crystal	symmetry	system	method	remark	result
D019 Co3Mo	P63/mmc, hexagonal	substitutional Re on the Mo site, x_Re = 25%	PBEsol+DMFT	-	maximum PM-phase persistent d-shell moment 0.237 Bohr magnetons; max. instantaneous d moment 1.765 Bohr magnetons
Ag4Te3SeS2	Cm	-	SG4	-	ΔE_f 0.05 eV per atom
In2PdLa(001) surface	Cmcm, orthorhombic	14.9 Å thin film	mBEEF	doubtful: it includes the strain energy of another functional's geometry	surface energy 1.01 J/m²
In5TiSc4	P4/mmm, tetragonal	-	r2SCAN	doubtful	spin polarization P close to the Fermi level 27.19 %
MnB2	P6/mmm, hexagonal	substitutional N on the B site, 1/16 substitution	optB86b-vdW	doubtful: it includes the strain energy of another functional's geometry	ΔE_sub 1.85 eV
V5RhSi2	P-4m2	-	optB86b-vdW	-	density of electronic states g(E) within roughly 0.4 eV on either side of the Fermi level 0.694 states/eV per atom
Ge5Si3C2	Imm2, orthorhombic	-	PBEsol	-	ΔE_f 0.37 eV per atom
RhZrHf2	P4/mmm, tetragonal	-	r2SCAN+SOC	-	density of electronic states g(E) within roughly 0.4 eV on either side of the Fermi level 0.943 states/eV per atom
GaZn2CuY4	R-3m, rhombohedral	-	HSE06	-	density of electronic states g(E) within roughly 0.2 eV on either side of the Fermi level 0.630 states/eV per atom
WTaSi4(110) surface	P4/mmm, tetragonal	4.6 Å thin film	r2SCAN+SOC	-	density of electronic states g(E) within roughly 0.2 eV on either side of the Fermi level 0.607 states/eV per atom
Ir8La2Ca2As7P	I4mm, tetragonal	-	r2SCAN	doubtful: the cell and its end members may not have kept one structure	mixing enthalpy with respect to P4/mmm CaLaIr4P4 and P4/mmm CaLaIr4As4 -4.386 meV per atom
Hg2Cd2BeS5	P1, triclinic	-	SevenNet-0 (machine-learned potential)	-	ΔE_f -0.48 eV per atom